Simulation summary

compound & case & method & remark & thermochemical onset at 0 K [eV] \\
\hline
dissociative (e,2e) reaction of gas-phase TiO(OH) leading to neutral Ti(OH) and the O⁺ ion & - & B2GP-PLYP-D3(BJ)//ωB97X-D3(BJ) & not checked against measurements; a ground state's spin is unsure & 20.71 \\
gas-phase DI channel e⁻ + SnH3I → 2e⁻ + SnH2I⁺ + H & - & PBE0-D3(BJ)//ωB97X-D3(BJ) & not checked against measurements & 10.52 \\
the gas-phase dissociative electron attachment e⁻ + VF4 → VF3 + F⁻ & - & CCSD(T)//ωB97X-D3(BJ) & not checked against measurements; some of this molecule's thresholds have a large triples correction; a structure keeps a stray imaginary mode & 1.34 \\
gas-phase dissociative ionization e⁻ + MoCp2H2 → MoCpH2 + Cp⁺ + 2 e⁻ & - & r2SCAN-D4//ωB97X-D3(BJ) & not checked against measurements & 12.96 \\
SeO2⁺ + OH⁻ channel in the electron-impact ion-pair dissociation of gas-phase SeO2(OH) & - & ωB97M-V//ωB97X-D3(BJ) & not checked against measurements & 10.90 \\
gas-phase dissociative ionization e⁻ + TiCp2Cl → TiCp2 + Cl⁺ + 2 e⁻ & - & ωB97M-V//ωB97X-D3(BJ) & not checked against measurements & 17.21 \\
electron-induced dipolar dissociation of gaseous BCl(NH2)2 into Cl⁻ and B(NH2)2⁺ & - & PBE0-D3(BJ)//ωB97X-D3(BJ) & not checked against measurements & 7.59 \\
gas-phase dissociative ionization e⁻ + GaCl2(NMe2) → GaCl(NMe2) + Cl⁺ + 2 e⁻ & - & B2GP-PLYP-D3(BJ)//ωB97X-D3(BJ) & not checked against measurements & 17.22 \\
gas-phase DEA channel CF3NO + e⁻ → CF3 + NO⁻ & parent molecule: trifluoronitrosomethane & CCSD(T)//ωB97X-D3(BJ) & not checked against measurements & 1.71 \\
gas-phase dissociative electron attachment e⁻ + HNsBu2 → NsBu2 + H⁻ & parent molecule: di-sec-butylamine & PBE0-D3(BJ)//ωB97X-D3(BJ) & not checked against measurements & 3.17 \\
gas-phase ion-pair formation e⁻ + Si(OMe)2(OtBu) → Si(OMe)(OtBu)⁺ + OCH3⁻ + e⁻ & - & ωB97M-V//ωB97X-D3(BJ) & not checked against measurements & 9.44 \\
gas-phase DI channel e⁻ + MoCl3Br2 → 2e⁻ + MoCl3Br⁺ + Br & - & r2SCAN-D4//ωB97X-D3(BJ) & not checked against measurements & 9.97 \\